Computed values

Q: What does optB88-vdW//rev-vdW-DF2 give for Zn(C2H5)2* to Zn(C2H5)* + C2H5* conversion on an acac-precovered Mo(110) surface (2.3 acac per nm²) (1.75 nm² cell, acac: acetylacetonate) (remark: the same calculation in rev-vdW-DF2 missed its lab check on clean surfaces' barriers; it may split as it lands; the layer has a lower arrangement that the search missed)?
A: The energy barrier for the surface reaction from the adsorbed initial state is 0.12 eV.

Task: estimate the r2SCAN ΔSCF on HSE06 geometries result for an added P atom (bonded to 1 O at 1.66 Å and 2 Si at 2.32 to 2.33 Å; 0.4 Å into the Si from the interface) at a Si dangling bond (backed by two Si and one O) with P in place of the Si (charge 0; 0.4 Å into the Si from the interface) in a stack of Si(001)–HfO2 interface (remark: atoms' shifts narrowly missed their lab check; one small model of the interface).
Answer: P 2p3/2 BE (vs. Si VBM, calibrated to one measured peak) 129.93 eV

Task: estimate the DFT-r2SCAN result for a freestanding 0.72 nm thick membrane with (100) surface orientation, made of cubic Nb-Al compound Nb3Al [Pm-3n, no. 223] (5 atomic layers, both faces Al/Nb-terminated, 300 K, current along the more conductive in-plane <100> axis, by projection on atomic spheres) (remark: magnetic here, unlike the bulk, perhaps spuriously; functionals differ widely on its moments).
Answer: fraction of the ballistic conductance carried by layer 1 from the top (Al/Nb) 24.2 %, layer-resolved ballistic conductance fraction (layer 2 from the top, Nb plane) 15.4 % and fraction of the ballistic conductance carried by layer 3 from the top (Al/Nb) 20.9 %

Q: What does optB88-vdW//rev-vdW-DF2 give for the reaction 4.362 W(s) + N2O(g) → 0.02128 W17O47(s) + 2 W2N(s) (remark: not checked against measurements)?
A: The electronic energy of reaction is -5.22 eV, the Gibbs free energy of reaction at 200 °C and 1 bar partial pressure of each gas is -4.37 eV, the Gibbs free energy of reaction at 300 °C and 1 bar partial pressure of each gas is -4.19 eV and the Gibbs free energy of reaction at 400 °C and 1 bar partial pressure of each gas is -4.01 eV.

Q: What does transition-state theory on RPBE give for an isolated Ge adatom on Al(111) (remark: the same calculation in r2SCAN+rVV10 missed its lab check on barriers; the prefactor is assumed, and may be tenfold off; only a scale, as the barrier is under 3 kT)?
A: The k_hop per path along the easiest direction (T = 25 °C) is 8.9e+11 s⁻¹, the k_hop per path along the easiest direction (T = 100 °C) is 1.6e+12 s⁻¹, the k_hop per path along the easiest direction (T = 250 °C) is 3.6e+12 s⁻¹ and the k_hop per path along the easiest direction (T = 400 °C) is 5.9e+12 s⁻¹.

Q: What does rev-vdW-DF2 give for solid In(C4H10NO)(tBu)2 (C4H10NO has SMILES CNCCC[O-]) (molecular crystal, space group Pbcn, 8 formula units per primitive cell, hypothetical packing copied from the Ga analogue)?
A: The In-O bond length (avg.) is 2.124 angstrom, the In-C bond length (avg.) is 2.226 angstrom, the In-N bond length (avg.) is 2.338 angstrom, the smallest intermolecular O–H separation is 1.79 angstrom, the smallest intermolecular C–H separation is 2.60 angstrom and the smallest intermolecular O–N separation is 2.79 angstrom.

Q: What does PBE0-D3(BJ) on r2SCAN+rVV10 geometries give for the reaction Ta-N + CH3OH → Ta-OCH3 + H-N of one molecule with one Ta-N bond in non-crystalline Ta3N5 (one bond chosen for a low-lying TS, d(Ta–N) = 1.98 Å, ∠Ta–N–Ta = 95° and 159° from this bond, 5 N on the attacked Ta, 3 Ta on the leaving N) (remark: a learned potential made the glass)?
A: The computed Γ-point band gap of the cell before the molecule is introduced is 3.08 eV and the computed Γ–Γ gap of the periodic cell at the reactant-complex geometry is 2.69 eV.

Q: What does rev-vdW-DF2 give for Mo(CH3NCH2) adsorbed on the Si-terminated Mo3Si(110) surface precovered with 17.7 Si atoms/nm² (1.35 nm² surface supercell) (remark: the surface itself rearranges; the search may have missed a lower arrangement of the layer)?
A: The closest Mo(ads)–Si(surf) contact is 2.49 angstrom, the shortest Mo-Mo bond length at the adsorbate/surface interface is 3.35 angstrom, the closest N(ads)–Si(surf) contact is 1.92 angstrom, the Mo–C bond distance in the adsorbate is 2.21 angstrom, the C–H bond distance in the adsorbate is 1.10 angstrom and the Mo–N bond distance in the adsorbate is 2.14 angstrom.

Task: estimate the LAK on r2SCAN geometries result for an O atom (bonded to 3 In at 2.06 to 2.15 Å) in amorphous oxide with a metal composition of In:Ga:Zn = 3:2:1 (pristine, quenched model 8) (remark: such values missed their lab check; a learned potential made the glass).
Answer: ¹⁷O C_Q -3.99 MHz

Q: What does optB88-vdW//rev-vdW-DF2 give for the surface reaction CH3C(O)CHCCH2_ads → CH2CCHC(CH2)O_ads + H_ads on RuAl(110), Al/Ru termination (remark: the same calculation in rev-vdW-DF2 missed its lab check)?
A: The energy barrier for the surface reaction from the adsorbed initial state is 0.59 eV and the ETS relative to the gas-phase reactant is -2.58 eV.

Q: What does PBEsol on HSE06 geometries give for a N_O-N_O pair in orthorhombic hafnium oxide (HfO2) [Pca21, no. 29] (charge -1, spin 1/2, on the O site with 3 Hf at a mean 2.10 Å and the O site with 4 Hf at a mean 2.18 Å, about C1 symmetry, nucleus: O with 3 Hf at 2.05 to 2.13 Å, 2.81 Å from the atom with the most spin) (remark: this charge is never the stable one; the electron may be partly the host's own)?
A: The isotropic hyperfine parameter a for ¹⁷O is -8.03 MHz, the uniaxial hyperfine constant b of the oxygen-17 nucleus (A∥ = a + 2b) is -4.58 MHz, the CQ(¹⁷O) is 1.70 MHz and the N↑ − N↓ in the atom's Voronoi cell is 0.027 electrons.

Q: What does transition-state theory with Eckart tunneling on ωB97M-V//ωB97X-D3(BJ) give for the gas-phase oxidative addition CoH(PF3)3 + Si2H6 → CoH(SiH3)2(PF3)3 (remark: this method missed its lab check on rates; overstated, as the saddle lies below the reactants; may be far slower at low pressure)?
A: The log₁₀[k∞(100 °C)/(cm³ molec⁻¹ s⁻¹)] is -12.7, the log₁₀[k∞(200 °C)/(cm³ molec⁻¹ s⁻¹)] is -13.2, the log₁₀[k∞(300 °C)/(cm³ molec⁻¹ s⁻¹)] is -13.6 and the log₁₀[k∞(400 °C)/(cm³ molec⁻¹ s⁻¹)] is -13.8.

Task: estimate the r2SCAN on r2SCAN+rVV10 geometries result for a C atom (in C6H18N3Sn; bonded to 3 H and N; one of 6 alike) of reacted Sn(NMe2)4 (split into C6H18FN3Sn (with F from the slab, with no bond to the surface) and C2H6N (on Si)) on Si(100)-(2×1), with one F on each dimer atom (coverage 0.85 per nm²) (remark: other products may be lower).
Answer: ground-state q_Bader(C) 0.43 e, net Bader charge of the core-ionized carbon atom, core-hole charge included -0.75 e, Bader electrons gained by the adsorbate upon core-hole creation (overestimates the charge transfer) 0.11 and max–min spread in initial-state C 1s chemical shifts among like atoms 0.23 eV

Task: estimate the DD-PBE0 on HSE06 geometries result for a Hf_In-Li_Zn pair in monoclinic indium gallium zinc oxide (InGaZnO4) [P2/m, no. 10] (Ga and Zn ordered in rows, charge +1, spin 1/2, on the In site with 6 O at a mean 2.19 Å, about C1 symmetry, nucleus: In with 6 O at 2.16 to 2.23 Å, 4.63 Å from the atom with the most spin).
Answer: indium-115 quadrupole coupling constant eQV_zz/h 198 MHz and N↑ − N↓ in the atom's Voronoi cell 0.000 electrons

Task: estimate the PBEsol with a finer k-mesh on r2SCAN+rVV10 geometries result for the Mo(110)/w-Al0.67Sc0.33N(0001)/Mo(110) capacitor in short circuit (8 cation planes thick, ordered alloy with zigzag chains of the rarer cation, at +1% biaxial strain, bcc Mo strained to fit the film, abrupt single-domain model) (remark: the same calculation in HSE06 missed its lab check).
Answer: conduction-band offset from the electrode Fermi level (P away from the interface) 0.72 eV, n-type SBH (polarization into the interface) 1.00 eV, hole Schottky barrier height with polarization pointing away from the interface 1.92 eV and Schottky barrier for holes ΦBp (P toward the contact) 1.64 eV

Task: estimate the rev-vdW-DF2 result for COOH(ads) on CH3-precovered Ru(0001) with a CH3 areal density of 5.9 × 10^14 cm⁻² (1.02 nm² surface supercell).
Answer: closest O(ads)–Ru(surf) contact 2.19 angstrom, closest C(ads)–Ru(surf) contact 2.02 angstrom, d_max(O-C) within the adsorbate 1.36 angstrom and O–H bond distance in the adsorbate 0.98 angstrom